With MS2, we obtain for a neutral tellurium vacancy defect (next to 3 Ge) in hexagonal Ge₂Bi₂Te₅ (36-atom cell, chemical potentials of the pure elements) (remark: doubtful: it includes the strain energy of another functional's geometry) a defect formation energy of 1.96 eV.
Calculations on a neutral oxygen vacancy defect in rhombohedral Ca₂LuSbO₆ (space group R3̄, #148) (40-atom cell, chemical potentials of the pure elements) with PBEsol yield a defect formation energy of 3.97 eV.
With optPBE-vdW, we obtain for the neutral hydrogen interstitial in orthorhombic Hf₄BN₂ (space group Cmcm, #63) (42-atom cell, chemical potentials of the pure elements) (remark: doubtful: it includes the strain energy of another functional's geometry) a defect formation energy of -0.61 eV.
With r²SCAN+D3(BJ), we obtain for neutral antisite titanium on the tellurium sublattice (site 3 of 3) in trigonal TiPt₂Se₃Te₃ (space group P3m1, #156) (36-atom cell, chemical potentials of the pure elements) a defect formation energy of 0.08 eV.
With MACE-MPA-0 (machine-learned potential), we obtain for a neutral Nb-on-Ni antisite in Nb2Ni3Si (space group P63/mmc) (36-atom cell, from the pure elements) a defect formation energy of 0.80 eV.
With SevenNet-l3i5 (machine-learned potential), we obtain for a neutral iridium vacancy defect in rhombohedral TaIrCoAl (space group R3m, #160) (32-atom cell, chemical potentials of the pure elements) a defect formation energy of 1.02 eV.
With r2SCAN, we obtain for a neutral strontium vacancy defect in tetragonal Sr₂Au₃ZnGa₄ (space group P4̄m2, #115) (40-atom cell, chemical potentials of the pure elements) a defect formation energy of 3.55 eV.
With r2SCAN, we obtain for a neutral zinc vacancy defect (site 5 of 5) in rhombohedral Cd₂Zn₅Te₇ (space group R3m, #160) (42-atom cell, chemical potentials of the pure elements) a defect formation energy of 2.67 eV.
Calculations on a neutral Mg vacancy (8-fold site) in Mg3Pd4Sb (space group R-3m) (32-atom cell, from the pure elements) with HSE06 (remark: doubtful: it includes the strain energy of another functional's geometry) yield a defect formation energy of 2.45 eV.
Calculations on a neutral native potassium interstitial in orthorhombic RbKAuP (space group Amm2, #38) (32-atom cell, chemical potentials of the pure elements) with MACE-MPA-0 (machine-learned potential) (remark: doubtful: it relaxed to a cell whose proportions differ from the given one's by over 8%) yield a defect formation energy of 1.02 eV.
With HSE06, we obtain for a neutral In vacancy (12-fold site) in HfCoIn5 (space group P4/mmm) (28-atom cell, from the pure elements) (remark: doubtful: it includes the strain energy of another functional's geometry) a defect formation energy of 0.25 eV.
Calculations on a neutral Al vacancy in CoCu6Al (space group P4/mmm) (32-atom cell, from the pure elements) with r2SCAN yield a defect formation energy of 1.84 eV.
Calculations on a neutral tellurium vacancy defect (next to 1 Ga and 5 In) in tetragonal In₂GaTe₂Se (space group I4mm, #107) (30-atom cell, chemical potentials of the pure elements) with r2SCAN yield a defect formation energy of 1.13 eV.
With SevenNet-l3i5+D3(BJ) (machine-learned potential), we obtain for a neutral oxygen vacancy defect in monoclinic cesium uranyl chloride (Cs₂UO₂Cl₄) (space group C2/m, #12) (36-atom cell, chemical potentials of the pure elements) a defect formation energy of 3.63 eV.
With rev-vdW-DF2, we obtain for a neutral selenium vacancy defect in orthorhombic WSeTe (space group Pmmn, #59) (24-atom cell, chemical potentials of the pure elements) a defect formation energy of 3.19 eV.
Calculations on neutral antisite tellurium on the selenium sublattice in orthorhombic ordered PbSe₀.₅Te₀.₅ (space group Pmmn, #59) (32-atom cell, chemical potentials of the pure elements) with HSE06 (remark: doubtful: it includes the strain energy of another functional's geometry) yield a defect formation energy of 0.31 eV.
With SevenNet-l3i5 (machine-learned potential), we obtain for a neutral phosphorus vacancy defect (site 1 of 4) in monoclinic ordered In₀.₂₅Ga₀.₇₅P₀.₇₅As₀.₂₅ (space group Cm, #8) (32-atom cell, chemical potentials of the pure elements) a defect formation energy of 2.75 eV.
With OFR2, we obtain for neutral antisite nickel on the aluminum sublattice in rhombohedral NiAl₆ (space group R3̄, #148) (supercell size: 63 atoms, chemical potential limit: Ni-rich) (remark: doubtful: it includes the strain energy of another functional's geometry) a defect formation energy of -1.06 eV.
Calculations on a neutral Na-on-Tl antisite (next to 4 K, 2 Na and 6 Tl) in K8Na3Tl13 (space group R-3m) (24-atom cell, from the pure elements) with HSE06 (remark: doubtful: it includes the strain energy of another functional's geometry) yield a defect formation energy of 0.64 eV.
Calculations on neutral antisite zinc on the iridium sublattice (next to 4 Ir, 6 Ti and 2 Zn) in monoclinic Ti₅Ir₆Zn (space group C2/m, #12) (24-atom cell, chemical potentials of the pure elements) with HSE06 (remark: doubtful: it includes the strain energy of another functional's geometry) yield a defect formation energy of 1.66 eV.
With SevenNet-l3i5 (machine-learned potential), we obtain for a neutral tin vacancy defect (site 5 of 5) in monoclinic ordered Sn₀.₃₁₂₅Ge₀.₅₆₂₅Si₀.₁₂₅ (space group Cm, #8) (48-atom cell, chemical potentials of the pure elements) a defect formation energy of 1.40 eV.
With SevenNet-0 (machine-learned potential), we obtain for a neutral barium vacancy defect (site 2 of 2) in orthorhombic barium peroxide (BaO₂) (space group Cmce, #64) (supercell size: 24 atoms, chemical potential limit: O-rich) a defect formation energy of 0.17 eV.
Calculations on a neutral carbon vacancy defect in orthorhombic Ti₃CS (space group Cmcm, #63) (30-atom cell, chemical potentials of the pure elements) with r²SCAN+D3(BJ)-ATM yield a defect formation energy of 2.53 eV.
With SevenNet-l3i5 (machine-learned potential), we obtain for a neutral In-on-Sb antisite (site 4 of 5) in In7P2Sb5 (space group Cm) (42-atom cell, from the pure elements) a defect formation energy of 0.72 eV.
Calculations on a neutral native boron interstitial in r-boron nitride (space group R3m, #160) (supercell size: 64 atoms, chemical potential limit: B-rich) with r2SCAN (remark: doubtful: it includes the strain energy of another functional's geometry) yield a defect formation energy of 6.17 eV.
Calculations on a neutral tantalum vacancy defect (site 1 of 2) in a sheet of Ta₂W₂MoS₁₀ (30-atom cell, chemical potentials of the pure elements) with LDA (remark: doubtful: it includes the strain energy of another functional's geometry) yield a defect formation energy of 6.52 eV.
Calculations on the neutral hydrogen interstitial in tetragonal CsCuF₃ (space group I4/mcm, #140) (30-atom cell, chemical potentials of the pure elements) with r²SCAN+SOC (remark: doubtful: it includes the strain energy of another functional's geometry) yield a defect formation energy of 0.02 eV.
With BLYP, we obtain for a neutral barium vacancy defect (next to 5 Ag and 2 Ga) in orthorhombic Ba₄Ag₃Ga (space group Pmm2, #25) (32-atom cell, chemical potentials of the pure elements) (remark: doubtful: it includes the strain energy of another functional's geometry) a defect formation energy of 1.71 eV.
Calculations on the neutral helium interstitial in cubic barium fluoride (space group Fm3̄m, #225) (supercell size: 24 atoms, chemical potential limit: Ba-rich) with r2SCAN yield a defect formation energy of 0.09 eV.
Calculations on a neutral zirconium vacancy defect in cubic ZrRuIrAl (space group F4̄3m, #216) (32-atom cell, chemical potentials of the pure elements) with SevenNet-l3i5 (machine-learned potential) yield a defect formation energy of 3.16 eV.
With r²SCAN+rVV10, we obtain for a neutral cobalt vacancy defect (4-fold site) in cubic Zr₄Co₇Ge₆ (space group Im3̄m, #229) (34-atom cell, chemical potentials of the pure elements) a defect formation energy of 1.51 eV.
Calculations on neutral antisite selenium on the sulfur sublattice in monoclinic ordered PbS₀.₂₅Se₀.₂₅Te₀.₅ (space group P2/m, #10) (32-atom cell, chemical potentials of the pure elements) with r2SCAN yield a defect formation energy of -0.08 eV.